Calculated properties

When an O atom (bonded to 4 Zn; 2.48 Å from the defect) at two interstitial H from a split H2 (charge 0; as one H on metal and a hydroxyl; the metals nearest to either H are Zn at 1.6 Å, Zn at 2.3 Å, Zn at 2.4 Å, Zn at 2.4 Å and Zn at 2.6 Å) in amorphous In-Zn-O with In:Zn = 1:3 is calculated with HSE06 on r2SCAN geometries (remark: such values missed their lab check; a learned potential made the glass), the C_Q(¹⁷O) is -1.10 MHz.

When an O atom (bonded to 1 In and 2 Ga; 2.47 Å from the defect) at an O vacancy with one H 4.2 Å away (charge -1; as H on metal; the missing O was bonded to 1 In and 2 Ga; the metals nearest to the vacant site are Zn at 1.7 Å, In at 1.8 Å, In at 2.3 Å, In at 2.4 Å and Ga at 3.5 Å) in amorphous In-Ga-Zn oxide (In:Ga:Zn = 4:1:1) is calculated with HSE06 on r2SCAN geometries (remark: such values missed their lab check; a learned potential made the glass; metals trap two of the electrons, and in HSE06 such forms are almost never as stable as charge +1), the C_Q(¹⁷O) is 4.62 MHz.